* orthorhombic B₃P₂As (Imm2): PBEsol+D3(BJ) (remark: doubtful) electron effective mass 0.30 mₑ
* monoclinic ordered Cd₀.₇₅Zn₀.₂₅Se (P2₁), +1% uniaxial strain along [001]: DFT (PBEsol) electron effective mass 0.06 mₑ
* orthorhombic YSc₂In₂N₅ (Imm2), -0.5% uniaxial strain along [100]: DFT (PBE) electron effective mass 0.28 mₑ
* Ga2SeS (R3m): PBE+D3(BJ) electron effective mass 0.15 mₑ
* lithium niobite (LiNbO₂), +3% biaxial strain in the (0001) plane: DFT-LDA (remark: doubtful) electron effective mass 0.69 mₑ
* rhombohedral SrSc₂TiO₆ (R32): AM05 electron effective mass 1.08 mₑ
* double perovskite LiSr₂ReO₆ (Fm3̄m), +2% uniaxial strain along [111]: DFT (PBEsol) electron effective mass 0.89 mₑ
* rhombohedral AgTaO₃ (R3̄c), +4.5% uniaxial strain along [1-100], other dimensions held: DFT-LDA (remark: doubtful) electron effective mass 0.44 mₑ
* hexagonal HfSiO₄ (P6₃mc): r2SCAN meta-GGA electron effective mass 0.64 mₑ
* CSi3O8 (P3m1): SCAN electron effective mass 0.59 mₑ
* rhombohedral InGaO₃ (R3c), -1.5% biaxial strain in the (0001) plane: AM05 electron effective mass 0.18 mₑ
* trigonal HfSnSe₄ (P3̄m1): optB88-vdW electron effective mass 0.39 mₑ